DFT results

Compound  Symmetry  Theory  Formation energy from the elements [eV per atom]  observed
tetragonal LaC2  I4/mmm  HSE06  -0.21  formation enthalpy -17 kcal/mol, or -0.246 eV/atom (298 K)
Cd4As2I3  Pa-3  PBEsol  -0.32  -